{"compound": "Zn2InCrS5", "space_group": "No. 7", "method": "r2SCAN+rVV10", "remark": "the magnetic order is undecided", "largest atomic magnetic moment [μB]": 2.87, "spontaneous magnetization [T]": 0.19, "energy of the lowest non-ferromagnetic order relative to the ferromagnetic state [meV per magnetic atom]": 0.0}
{"compound": "Co2Ga3", "space_group": "P-4c2", "method": "r2SCAN", "largest atomic magnetic moment [μB]": 0.77, "spontaneous magnetization [T]": 0.00, "abs(P(EF)) [%]": 12}